amorphous In-Ga-Zn-O (In:Ga:Zn = 3:1:2), O atom (neighbours Zn at 1.79 Å (which has 3 O), In at 2.06 Å (5 O), In at 2.06 Å (5 O); 3.19 Å from the defect) at an O vacancy (charge +2; the missing O was bonded to 2 In, 1 Ga and 1 Zn; nearest metals In at 2.1 Å, In at 2.3 Å, Ga at 2.4 Å, Zn at 2.9 Å and Ga at 3.3 Å) by HSE06 on r²SCAN geometries (remark: such values missed their lab check; a learned potential made the glass; includes a lasting rearrangement of the glass) → quadrupole coupling C_Q of ¹⁷O 5.54 MHz, field-gradient asymmetry η 0.28